Q: What does DD-PBE0 on HSE06 geometries give for Hg on Ga's site in wurtzite GaN [P63mc] (charge +1, spin 1, about Cs symmetry, nucleus: Ga with 4 N at 1.93 to 1.97 Å, 1.97 Å from the atom with the most spin)?
A: The quadrupole coupling eQVzz/h of ⁶⁹Ga is 14.6 MHz and the net spin on the atom (in its Voronoi cell) is -0.002 electrons.

Task: estimate the PBEsol on HSE06 geometries result for the C_i defect in beta-gallium sesquioxide (charge +1, spin 1/2, about C1 symmetry, nucleus: Ga with 6 O at 1.92 to 2.14 Å, 4.58 Å from the atom with the most spin) (remark: this charge is never the stable one).
Answer: quadrupole coupling eQVzz/h of ⁶⁹Ga 12.7 MHz and net spin on the atom (in its Voronoi cell) 0.006 electrons